{"formula": "Bi4Th3O8S4", "sg": "I4/mmm, tetragonal", "xc": "r2SCAN+rVV10", "splitting between the top two valence bands at the VBM [eV]": 0.12, "minimum VB1–VB2 splitting over states near the VBM [eV]": 0.00}